Calculated properties

Task: estimate the r2SCAN+rVV10 result for La6GeTe7 in P21.
Answer: shear modulus μ 31 GPa and Young's modulus of elasticity 79 GPa

Q: What does r²SCAN give for Al$_{5}$Co$_{4}$Mn in P4/mmm?
A: The shear modulus μ is 112 GPa and the Young's modulus of elasticity is 269 GPa.